crystal  symmetry  theory  theoretical band gap [eV]
BeAg₂F₄  I-42m, No. 121  HSEsol  3.2